Calculated properties

DFT-r2SCAN gives hexagonal BaBr₂ (space group P6̄2m) (uniaxial strain ε = -1.5% along [11̄00]) an average Poisson strain of 0.562 %.
MGGAC predicts that SrCuO₆I (space group P312) (uniaxial strain ε = +1.5% along [11̄00]) has a max. atomic spin moment m_s of 1.030 Bohr magnetons.
BEEF-vdW gives RuPt₂ (space group P3̄m1) an average volume per atom of 15.2 Å3/atom.
DFT-r2SCAN predicts that ordered Cs₀.₂Rb₀.₂Li₀.₆Br (space group Cm) has an E_form of -1.94 eV atom⁻¹.
DFT-r2SCAN gives Ta₃MoC₄ (space group Pmmm) an average volume per atom of 10.9 Å3/atom.
HSE06+BSE gives Li₇O₂Cl₃ (space group I4/mmm) (at 6 GPa) a binding energy of the lowest zero-momentum exciton of 0.764 eV, a first bright exciton energy E_X of 6.204 eV and an index of refraction at 589 nm (excitons included) of 1.873.
MACE-MPA-0 (machine-learned potential) predicts that BaSr3Bi2O (space group Immm) (remark: doubtful: the cell and its end members may not have kept one structure) has a ΔE_mix vs. I4/mmm Ba₄Bi₂O and I4/mmm Sr₄Bi₂O of 55.80 meV atom⁻¹.
SevenNet-0 (machine-learned potential) gives Sn₆S₅Te (space group C2/m) an E_form of -0.38 eV atom⁻¹.